Computed values

## monoclinic In2AsP (P21/m, monoclinic)
PET-MAD-S 1.6 (machine-learned potential) results
Debye temperature derived from elastic moduli: 256.2 K

## PtAu (P-6m2)
PET-OMAD-S (machine-learned potential) results
Debye temperature derived from elastic moduli: 202.8 K

## trigonal In2AlP2As (P3m1, trigonal)
r²SCAN results
Debye temperature derived from elastic moduli: 328.1 K

## tetragonal CsGeClI2 (P4/mmm, tetragonal)
rev-vdW-DF2 results
Debye temperature derived from elastic moduli: 171.0 K

## cubic LiIrAl2 (Fm-3m, cubic)
GGA-PBEsol results
Debye temperature derived from elastic moduli: 411.0 K

## hexagonal CaGe2 (P63mc, hexagonal)
r²SCAN results
Debye temperature derived from elastic moduli: 344.2 K

## TlGaF4 (I-4m2)
GGA-PBE results
Debye temperature derived from elastic moduli: 127.2 K

## monoclinic AlGaPN (Pm, monoclinic)
MACE-MPA-0 (machine-learned potential) results
Debye temperature derived from elastic moduli: 495.1 K

## orthorhombic InSe (Pnnm, orthorhombic), at the lattice parameters of InS
GGA-PBE results
Debye temperature derived from elastic moduli: 192.8 K
measured: unstrained InSe (hexagonal): Debye temperature = 190 K

## tetragonal Cd2ZnTe3 (I-4m2, tetragonal)
GGA-PBEsol results
Debye temperature derived from elastic moduli: 178.3 K

## hexagonal In2GaAlO6 (P-6m2, hexagonal)
GGA-PBEsol results
Debye temperature derived from elastic moduli: 533.3 K

## tetragonal Ba2TiRuO6 (P4/mmm, tetragonal)
rVV10 results
Debye temperature derived from elastic moduli: 532.9 K

## Pd3Fe (Pm-3m), on the lattice of Ni3Fe
GGA-PBEsol results
Debye temperature derived from elastic moduli: 567.8 K

## HgZnS2 (P3m1)
optB88-vdW results
Debye temperature derived from elastic moduli: 183.5 K

## trigonal In2GaN3 (P3m1, trigonal)
r²SCAN results
Debye temperature derived from elastic moduli: 426.8 K

## monoclinic Ca4CSI2 (C2/m, monoclinic)
GGA-PBE results
Debye temperature derived from elastic moduli: 286.8 K

## monoclinic In5PAs4 (Cm, monoclinic)
GFN1-xTB (tight binding) results
Debye temperature derived from elastic moduli: 186.5 K

## hexagonal NaBr (P63/mmc, hexagonal), initialized in the P-62m phase
AM05 results
Debye temperature derived from elastic moduli: 185.8 K
measured: NaBr (phase not stated): Debye temperature = 225 K (calorimetric, near 0 K, from T^3 law)

## rhombohedral Mg2TiSiO6 (R3, rhombohedral)
DFT-LDA results
Debye temperature derived from elastic moduli: 822.2 K

## marcasite-type RuP2 (Pnnm, orthorhombic)
GGA-PBE results
Debye temperature derived from elastic moduli: 638.8 K

## Na2Sn2O3 (R-3m)
GGA-PBE results
Debye temperature derived from elastic moduli: 287.1 K

## trigonal GaAlPSb (P3m1, trigonal)
PBE+D3 results
Debye temperature derived from elastic moduli: 335.1 K

## bcc Fe (Im-3m)
r²SCAN results
Debye temperature derived from elastic moduli: 419.0 K
measured: Debye temperature = 453 K (calorimetric, heat capacity Debye fit)

## orthorhombic Mg3Hg3Zn2Se8 (Cmm2, orthorhombic)
r²SCAN results
Debye temperature derived from elastic moduli: 201.2 K